DFT results

| crystal | space group | system | method | remark | result |
|---|---|---|---|---|---|
| TaN (tantalum nitride) | P-6m2, hexagonal | B interstitial defect (Bᵢ), host N forced off its site and replaced there by B, exposed to 1 bar B₂H₆ + 1 bar H₂, compound formation suppressed | r²SCAN | not checked against measurements | log₁₀ c_eq (dissolved B atoms per host atom, T = 100 °C) -68.6; log₁₀ c_eq (dissolved B atoms per host atom, T = 400 °C) -35.6; log₁₀ c_eq (dissolved B atoms per host atom, T = 800 °C) -20.2 |
| TaC (tantalum carbide) | Fm-3m, cubic | B interstitial defect (Bᵢ), B₂H₆ and H₂ partial pressures of 1 bar each, compound formation neglected | RPBE on rescaled r²SCAN geometries | not checked against measurements | log₁₀ c_eq (dissolved B atoms per host atom, T = 100 °C) -44.6; log₁₀ c_eq (dissolved B atoms per host atom, T = 400 °C) -22.2; log₁₀ c_eq (dissolved B atoms per host atom, T = 800 °C) -11.8 |
| OsAl | Pm-3m | interstitial B, under 1 bar each of B2H6 and H2, if no compound forms | r²SCAN | not checked against measurements | log₁₀ c_eq (dissolved B atoms per host atom, T = 100 °C) -7.9; log₁₀ c_eq (dissolved B atoms per host atom, T = 400 °C) -2.1 |
| Ni3Si | Pm-3m | interstitial B, under 1 bar each of B2H6 and H2, if no compound forms | r²SCAN+rVV10 on rescaled r²SCAN geometries | not checked against measurements | log₁₀ c_eq (dissolved B atoms per host atom, T = 100 °C) -7.0 |
| Ru (ruthenium) | P6₃/mmc, hexagonal | B interstitial defect (Bᵢ), B₂H₆ and H₂ partial pressures of 1 bar each, compound formation neglected | r²SCAN | this method missed its lab check on heats of solution | log₁₀ c_eq (dissolved B atoms per host atom, T = 100 °C) -7.3 |
| TiN (titanium nitride) | Fm-3m, cubic | B interstitial defect (Bᵢ), B₂H₆ and H₂ partial pressures of 1 bar each, compound formation neglected | PBEsol on rescaled r²SCAN geometries | not checked against measurements | log₁₀ c_eq (dissolved B atoms per host atom, T = 100 °C) -56.7; log₁₀ c_eq (dissolved B atoms per host atom, T = 400 °C) -29.0; log₁₀ c_eq (dissolved B atoms per host atom, T = 800 °C) -16.1 |
| Al | Fm-3m | interstitial B, under 1 bar each of B2H6 and H2, if no compound forms | r²SCAN | this method missed its lab check on heats of solution; beyond the dilute limit, so only a formal value | log₁₀ c_eq (dissolved B atoms per host atom, T = 800 °C) -1.5 |